First-principles data

transition-state theory on optB88-vdW//r2SCAN+rVV10 gives the reaction O-H* + RuO4 → O-RuO3(OH)* at a full inhibitor layer of 1,2,4-triazole (bound by triazole + OH* → C2H2N3* + H2O; 3.4 per nm²) on amorphous SiO2 with 4.1 OH per nm² (1.45 nm² cell, gas at 10 Pa) (remark: not checked against measurements; an unconfirmed saddle; one patch of a glass that a learned potential made; the slab has a lower form; with estimated vibrations) a log10 of the first-order rate constant for reaction of the adsorbed species, in s⁻¹, at 250 °C of -2.8.